Computed values

Task: estimate the RPBE result for oxygen diffusion along the CSL heterointerface of Cu(111) and Ru(0001) (13:12 interface supercell, azimuthal rotation 16.1°, misfit strain of -2.7% and -2.7% taken up by Ru) (remark: the same calculation in r2SCAN missed its lab check; an idealized interface).
Answer: relative energy of interstitial O, referenced to the most stable O state there 0.00 eV

Task: estimate the r²SCAN result for O diffusion along the coincidence interface of Ru(0001) with N-terminated TiN(111) (matched at 16:13 surface cells, rotated by 13.9°, TiN strained by 0.3% and 0.3%) (remark: this method missed its lab check; an idealized interface; some host atoms leave their sites in the lowest form).
Answer: relative energy of interstitial O, referenced to the most stable O state there 0.86 eV